DFT results

With r2SCAN+rVV10, we obtain for a free-standing (001)-cut membrane of rutile-structured GeO2 (P42/mnm) comprising 10 cationic layers (2×2 supercell, 8 H2O adsorbed on each surface per 78 Å² cell) (remark: not checked against measurements) a Δd_1,2/d_bulk (cation layers counted from the surface, average of both surfaces) of 3.8 %, a Δd_2,3/d_bulk (cation layers counted from the surface, average of both surfaces) of -1.6 %, a Δd_3,4/d_bulk (cation layers counted from the surface, average of both surfaces) of 1.0 %, a Δd_4,5/d_bulk (cation layers counted from the surface, average of both surfaces) of -0.6 % and a Δd_5,6/d_bulk (cation layers counted from the surface, average of both surfaces) of 0.6 %. With r2SCAN+rVV10, we obtain for a free-standing (100) film of 3 cation layers cut from polar orthorhombic (Pca21) ZrO2 (polar axis c, bare) (remark: this method missed its lab check; it may have no barrier to the lower form; only metastable) a (d_1,2 − d_bulk)/d_bulk for cation planes numbered from the face with higher E_vac of -1.3 % and a (d_2,3 − d_bulk)/d_bulk for cation planes numbered from the face with higher E_vac of 2.1 %. Calculations on a free-standing (100)-cut membrane of rutile-structured SnO2 (P42/mnm) comprising 6 cationic layers (2×1 cell, 1 × (3 O replaced by 2 N) on each face per 30 Å² cell) with r2SCAN+rVV10 (remark: not checked against measurements) yield a Δd_1,2/d_bulk (cation layers counted from the surface, average of both surfaces) of -4.4 %, a Δd_2,3/d_bulk (cation layers counted from the surface, average of both surfaces) of 0.9 % and a Δd_3,4/d_bulk (cation layers counted from the surface, average of both surfaces) of 0.1 %.